Simulation summary

Calculations on Si–O bond cleavage in Si(OH)3-OSiH3 (a cluster model of SiO2) by OH⁻ in aqueous solution (1 further explicit water, etchant at 1 mol/L, associative path) with LC-ωPBE-D3(BJ)/SMD//B3LYP-D4 (remark: this method missed its lab check; the change with temperature is unreliable; with so few waters the separated reactants lie too high, so the etchant seems too reactive) yield a base-10 logarithm of the per-bond Eyring rate in s⁻¹ at 80 °C and an etchant concentration of 1 mol L⁻¹ of 5.0.